We ran HSE06 on r2SCAN geometries on a Ga atom (bonded to 4 O; to 5 O without the defect; 2.19 Å from the defect) at an O vacancy (charge +2; the missing O was bonded to 2 In, 1 Ga and 1 Zn; nearest metals Ga at 2.2 Å, Zn at 2.4 Å, In at 2.4 Å, In at 3.0 Å and Zn at 3.4 Å) in InGaZnO4 in the amorphous state (remark: such values missed their lab check; a learned potential made the glass) and found that its ⁷¹Ga NMR quadrupolar coupling parameter C_Q is 27.0 MHz.